DFT results

| Formula | System | Functional | Remark | Minimum Mo-O distance between adsorbate Mo and surface O [Å] | min. d(H···O), H-bond with surface O-H as the donor [Å] | Maximum adsorption-induced Mo–Cl bond length change [Å] | Maximum adsorption-induced Mo–O bond length change [Å] |
|---|---|---|---|---|---|---|---|
| MoO2Cl2 adsorbed on Si0.5Ge0.5(100), with OH on each dimer's Si and H on its Ge, on alternate sides of the row | coverage 0.82 per nm², intact | r²SCAN+rVV10 | one random arrangement of the alloy; at best metastable, as a reacted form is lower in r2SCAN+rVV10 | 2.35 | 2.01 | 0.054 | 0.019 |